First-principles data

NaFeF4 [#36] / hybrid DFT (HSE06) / calculated band gap: 5.2 eV
Ca6Zr5TiF36 [P-3m1] / PBE0 / calculated band gap: 8.0 eV
AgTe2Br [C2] / r2SCAN+rVV10 / calculated band gap: 1.0 eV
TlOs2VO8 [C2] / DFT (r2SCAN) / calculated band gap: 0.1 eV
Mn(SeH)2 [Fdd2] / hybrid DFT (HSE06) / calculated band gap: 3.8 eV
TmPtIn [#189] / DFT-PBE (remark: 4f levels left out) / calculated band gap: 0.0 eV
SrNi2SiP3 [#131] / DFT (r2SCAN) / calculated band gap: 0.0 eV
LaIrGa2 [Cmcm], no spin / DFT-PBE / calculated band gap: 0.0 eV